{"formula": "CrAl3S6", "sg": "No. 146", "xc": "DFT-r2SCAN", "average Al vibrational frequency ωav [cm⁻¹]": 272, "average Cr vibrational frequency ωav [cm⁻¹]": 243, "average S vibrational frequency ωav [cm⁻¹]": 271}
{"formula": "mückeite (NiCuBiS3)", "xc": "DFT-r2SCAN", "average Bi vibrational frequency ωav [cm⁻¹]": 75, "average Cu vibrational frequency ωav [cm⁻¹]": 127, "average Ni vibrational frequency ωav [cm⁻¹]": 199, "average S vibrational frequency ωav [cm⁻¹]": 270}
{"formula": "η-Co3Mo3C", "xc": "DFT-r2SCAN", "centroid of the phonon DOS [cm⁻¹]": 241, "Debye temperature ΘD based on the mean phonon frequency ⟨ω⟩ [K]": 462, "zero-point energy (ZPE) [meV per atom]": 44.8, "specific heat at constant volume at 298 K [J g⁻¹ K⁻¹]": 0.320}
{"formula": "chalcopyrite BeGeAs2", "xc": "DFT-r2SCAN", "average Be vibrational frequency ωav [cm⁻¹]": 487, "average Ge vibrational frequency ωav [cm⁻¹]": 200, "average As vibrational frequency ωav [cm⁻¹]": 184}
{"formula": "CoGeRuO6", "sg": "No. 163", "xc": "r2SCAN+U", "centroid of the phonon DOS [cm⁻¹]": 387, "Debye temperature ΘD based on the mean phonon frequency ⟨ω⟩ [K]": 742, "maximum phonon gap [cm⁻¹]": 23, "zero-point energy (ZPE) [meV per atom]": 71.9, "specific heat at constant volume at 298 K [J g⁻¹ K⁻¹]": 0.504}
{"formula": "MnSiO3", "sg": "No. 60", "xc": "r2SCAN+U", "average Mn vibrational frequency ωav [cm⁻¹]": 189, "average Si vibrational frequency ωav [cm⁻¹]": 584, "average O vibrational frequency ωav [cm⁻¹]": 493}
{"formula": "TiZn2O4", "sg": "No. 227", "xc": "DFT-r2SCAN", "average Zn vibrational frequency ωav [cm⁻¹]": 175, "average Ti vibrational frequency ωav [cm⁻¹]": 364, "average O vibrational frequency ωav [cm⁻¹]": 415}
{"formula": "triclinic V2Mg2O7", "xc": "DFT-r2SCAN", "average Mg vibrational frequency ωav [cm⁻¹]": 299, "average V vibrational frequency ωav [cm⁻¹]": 405, "average O vibrational frequency ωav [cm⁻¹]": 446}
{"formula": "Rb2AgVSe4", "sg": "Fddd", "xc": "r2SCAN+rVV10", "average Rb vibrational frequency ωav [cm⁻¹]": 70, "average Ag vibrational frequency ωav [cm⁻¹]": 89, "average V vibrational frequency ωav [cm⁻¹]": 300, "average Se vibrational frequency ωav [cm⁻¹]": 133}
{"formula": "CrTeSe4", "sg": "C2/m", "xc": "r2SCAN+rVV10", "average Cr vibrational frequency ωav [cm⁻¹]": 220, "average Te vibrational frequency ωav [cm⁻¹]": 125, "average Se vibrational frequency ωav [cm⁻¹]": 137}
{"formula": "Mn2CaF6", "sg": "No. 136", "xc": "r2SCAN+U", "average Ca vibrational frequency ωav [cm⁻¹]": 238, "average Mn vibrational frequency ωav [cm⁻¹]": 199, "average F vibrational frequency ωav [cm⁻¹]": 255}
{"formula": "Mn2Te3O8", "sg": "No. 15", "xc": "r2SCAN+U", "average Mn vibrational frequency ωav [cm⁻¹]": 190, "average Te vibrational frequency ωav [cm⁻¹]": 178, "average O vibrational frequency ωav [cm⁻¹]": 413}
{"formula": "Heusler Co2TiSn", "sg": "Fm-3m", "xc": "DFT-r2SCAN", "average Co vibrational frequency ωav [cm⁻¹]": 191, "average Ti vibrational frequency ωav [cm⁻¹]": 235, "average Sn vibrational frequency ωav [cm⁻¹]": 162}
{"formula": "Ga3Li4Si3O12Br sodalite", "xc": "DFT-r2SCAN", "average Li vibrational frequency ωav [cm⁻¹]": 354, "average Ga vibrational frequency ωav [cm⁻¹]": 256, "average Si vibrational frequency ωav [cm⁻¹]": 594, "average O vibrational frequency ωav [cm⁻¹]": 515, "average Br vibrational frequency ωav [cm⁻¹]": 76}
{"formula": "YbKSiS4", "sg": "No. 4", "xc": "DFT-r2SCAN", "centroid of the phonon DOS [cm⁻¹]": 216, "Debye temperature ΘD based on the mean phonon frequency ⟨ω⟩ [K]": 415, "maximum phonon gap [cm⁻¹]": 120, "zero-point energy (ZPE) [meV per atom]": 40.2, "specific heat at constant volume at 298 K [J g⁻¹ K⁻¹]": 0.421}
{"formula": "AgCoF6", "sg": "P-1", "xc": "r2SCAN+U+rVV10", "average Ag vibrational frequency ωav [cm⁻¹]": 201, "average Co vibrational frequency ωav [cm⁻¹]": 262, "average F vibrational frequency ωav [cm⁻¹]": 301}